DFT results

1. Tl3La2PuTe6 in C2/m: r²SCAN+rVV10 E_f -1.23 eV atom⁻¹
2. MgSc4Sb5 in Immm: r²SCAN+rVV10 interband contribution to ε_2 at 0.5 eV 29, interband contribution to ε_2 at 0.75 eV 15, interband contribution to ε_2 at 1 eV 12, interband contribution to ε_2 at 1.25 eV 15, interband contribution to ε_2 at 1.5 eV 17, interband contribution to ε_2 at 2 eV 15
3. Pb3CdCa5 in P6_3/mcm: DFT (r2SCAN) average net Bader charge per Ca atom 1.32 e, average net Bader charge per Cd atom -0.71 e, average net Bader charge per Pb atom -1.97 e
4. HfPaFe2O8 in I-4m2: r²SCAN+U E_f -2.68 eV atom⁻¹
5. Y6Ru2Al in Immm: DFT (r2SCAN) interband contribution to ε_2 at 0.5 eV 63, interband contribution to ε_2 at 0.75 eV 38, interband contribution to ε_2 at 1 eV 35, interband contribution to ε_2 at 1.25 eV 33, interband contribution to ε_2 at 1.5 eV 28, interband contribution to ε_2 at 2 eV 21
6. CaY2RhO6 in P21/c: DFT (r2SCAN) average net Bader charge per Ca atom 1.53 e, average net Bader charge per Y atom 2.23 e, average net Bader charge per Rh atom 1.62 e, average net Bader charge per O atom -1.27 e
7. Rh4RuTa5 in P4/mmm: DFT (r2SCAN) Ta 5d PDOS at E_F (states/eV/Ta atom) 0.97, Ru 4d PDOS at E_F (states/eV/Ru atom) 0.78, Rh 4d PDOS at E_F (states/eV/Rh atom) 0.41
8. C2H2N10Rb2 in P2_1/c: r²SCAN+rVV10 m*_h (2° off [101]) 7.4 m_e, m*_h (8° off [10−1]) 32 m_e, hole effective mass along [010] 44 m_e
9. Mn5O8 in C2/m: r²SCAN+U shifted to the HSE06 gap refractive index at 589 nm for light polarized at 11° to a 2.14, refractive index at 589 nm at 30° to the c axis 2.37, refractive index n along [010] at λ = 589 nm 2.52
10. NiAgTe in P4/nmm: DFT (r2SCAN) electric field gradient (EFG) V_zz at tellurium nuclei -12.9 ×10²¹ V/m², asymmetry parameter η of the Te EFG tensor 0.00
11. GaCu2Ca5 in I4/mcm: DFT (r2SCAN) unscreened free-carrier plasma energy ħω_p 2.46 eV, position of the lowest plasmon resonance 10.55 eV, −ε_1/ε_2 at 633 nm 0.81, solar absorptance of an opaque sample 34 %, daylight transmittance of a 10 nm film 40 %, hyperbolic bandwidth 0.00 eV
12. SrSi in Immm: DFT (r2SCAN) bulk modulus −V(∂P/∂V) 44.6 GPa
13. Al3Pd4Ge in R3: DFT (r2SCAN) average volume of palladium atoms by Bader partitioning 20.4 Å³, average volume of aluminum atoms by Bader partitioning 6.8 Å³, average volume of germanium atoms by Bader partitioning 14.5 Å³
14. Cu4Ca3Si4 in Immm: DFT (r2SCAN) elastic constant C44 45.2 GPa, elastic constant C55 43.8 GPa, elastic constant C66 39.9 GPa
15. NiSiAsP2 in Cm: DFT (r2SCAN) real part of the dielectric function at 633 nm 14, imaginary part of the dielectric constant at a wavelength of 633 nm 15
16. CuFeRh4Se8 in F-43m: DFT (r2SCAN) elastic constant C11 146 GPa, elastic constant C12 70.1 GPa, elastic constant C44 37.9 GPa
17. IrCo in I4_1/amd: DFT (r2SCAN) (remark: metallic, and in good metals electrons carry most of the heat) bulk-to-shear modulus ratio 2.07, longitudinal sound velocity 5.14 km/s, v_t 2.79 km/s, Debye-averaged speed of sound 3.11 km/s, characteristic Debye temperature Θ 398 K, κ_min 1.1 W m-1 K-1
18. In3Au10Ca4 in Cmce: DFT (r2SCAN) hyperbolic bandwidth 0.00 eV, average imaginary part of the interband relative permittivity (800–2500 nm) 65
19. Rh3ZrSc2Ge3 in Amm2: DFT (r2SCAN) E_f -1.04 eV atom⁻¹
20. Mg30AlTiO32 in P4/mmm: r²SCAN+U calculated bandgap energy 0.28 eV
21. Co2VScSb2 in Pmn2_1: DFT (r2SCAN) average volume of scandium atoms by Bader partitioning 10.8 Å³, average volume of vanadium atoms by Bader partitioning 11.4 Å³, average volume of cobalt atoms by Bader partitioning 15.4 Å³, average volume of antimony atoms by Bader partitioning 24.8 Å³
22. CuKS in Pnma: r²SCAN+rVV10 calculated minimum vertical gap between the valence and conduction bands 1.90 eV
23. AgTlSeO4 in I-4: DFT (r2SCAN) energy above the convex hull 44 meV atom⁻¹, cohesive energy 3.37 eV atom⁻¹, density 5.78 g/cm3, E_form (SOC) -0.654 eV atom⁻¹
24. BeZn2MgO4 in I-42m: DFT (r2SCAN) electron mass m* in the basal (ab) plane 0.33 m_e, effective electron mass in the c direction 0.33 m_e